{"formula": "amorphous SiO2 with 4.1 OH/nm²", "case": "reaction [C5H9O2]* + MoCl5 → Cl* + [C5H9O2]MoCl4 at a full inhibitor layer of pivalic acid (bound by tBuCOOH + OH* → C5H9O2* + H2O; 2.8 per nm²), 1.45 nm² cell", "xc": "optB88-vdW//r2SCAN+rVV10", "remark": "not checked against measurements; an unconfirmed saddle; one patch of a glass that a learned potential made; the slab has a lower form", "apparent barrier (transition state vs. separated reactants) [eV]": -0.12, "transition-state energy relative to the adsorbed state [eV]": 1.00}
{"formula": "amorphous HfO2 with 6.7 OH/nm²", "case": "reaction [C2H3O2]* + Hf(MeCp)2Me(OMe) → Me* + [C2H3O2]Hf(MeCp)2(OMe)* (Hf(MeCp)2Me(OMe) = methoxo(methyl)bis(methylcyclopentadienyl)hafnium) at a full inhibitor layer of acetic acid (bound by AcOH + OH* → C2H3O2* + H2O; 6.7 per nm²), 1.19 nm² cell", "xc": "ωB97M-V//r2SCAN+rVV10", "remark": "not checked against measurements; one patch of a glass that a learned potential made; other bonds change too", "apparent barrier (transition state vs. separated reactants) [eV]": 0.88, "transition-state energy relative to the adsorbed state [eV]": 1.90, "ΔE, separated reactants → adsorbed products [eV]": 0.68}